crystal  space group  case  functional  theoretical bandgap energy [eV]
Pb3Zr2TiO9  P3m1  -  HSE06 hybrid DFT  4.10
(111) Pt3Hg surface  Pm-3m  9.3 Å film  r2SCAN meta-GGA  0.00